First-principles data

methylated amorphous SiO2 (a model of SiOCH), with 2.8 Si-CH3 and 1.4 OH per nm², reaction O-H* + Ru(tmm)(CO)3 → O-Ru(CO)3(tmm·H)* (Ru(tmm)(CO)3 = tricarbonyl(trimethylenemethane)ruthenium) at a full inhibitor layer of butanoic acid (bound by nPrCOOH + OH* → C4H7O2* + H2O; 0.7 per nm²), 1.45 nm² cell, gas at 10 Pa | transition-state theory on HSE06-D3(BJ)//r2SCAN+rVV10 (remark: not checked against measurements; one patch of a glass that a learned potential made; the slab may have a lower form; with estimated vibrations) | log10 of the surface reaction rate constant relative to the adsorbed state, k in s⁻¹, T = 250 °C -13.3
a-InGaZnO4 obtained at a quenching rate of 270 K ps⁻¹, O atom (of a hydroxyl; neighbours Zn at 2.05 Å (which has 4 O), Ga at 2.06 Å (5 O), In at 2.59 Å (6 O); H at 0.976 Å; 0.98 Å from the defect) at interstitial H (charge +1; as a hydroxyl; nearest metals Ga at 2.4 Å, Zn at 2.5 Å, Zn at 2.6 Å, In at 2.9 Å and Zn at 2.9 Å) | LAK ΔSCF on r2SCAN geometries (remark: a learned potential made the glass; includes a lasting rearrangement of the glass; without the cell's charged background, about 0.2 eV higher per unit of positive charge) | O 1s chemical shift in binding energy, referenced to the average of all O sites in the defect-free film 1.91 eV
clean Ru(0001) surface, reaction MoCl5 → MoCl5* (between the inhibitors) at a full inhibitor layer of ethanol (bound by EtOH → C2H5O* + ½ H2; 5.7 per nm²), 1.57 nm² cell, gas at 10 Pa | transition-state theory on r2SCAN+rVV10 (remark: not checked against measurements; from a constrained structure, not a true saddle; the inhibitors move aside, over an unknown barrier; the top may be a constrained point on the way into the layer; with estimated vibrations) | decadic logarithm of the reverse reaction rate constant, k in s⁻¹, at 400 °C 1.3 | log10 of the probability of reaction per gas-surface collision at 400 °C 0.0
bare Mo(110), C atom (in C10H24MoN3; bonded to N and 3 C; one of 2 alike) of reacted Mo(NtBu)2(NMe2)2 (split into C10H24MoN3 (on Mo) and C2H6N (on Mo)), coverage 0.65 per nm² | PBEsol ΔSCF on r2SCAN+rVV10 geometries (remark: its lab check passed, but had no case like this; other products may be lower) | Fermi-referenced C 1s XPS binding energy calibrated to a single measured peak 286.22 eV
isolated slab with 5 metal-atom layers built from bulk P21/c HfO2 in the (-111) orientation, with 1 H2O taken up on each face per 44 Å² cell | r2SCAN on r2SCAN+rVV10 geometries (remark: the same calculation in r2SCAN+rVV10 missed its lab check) | surface energy γ (mean of both faces, relative to the crystal and free H2O at 0 K) 0.7 J/m^2 | average adsorption energy E_ads per H2O molecule, referenced to the clean slab (negative if favourable) -1.534 eV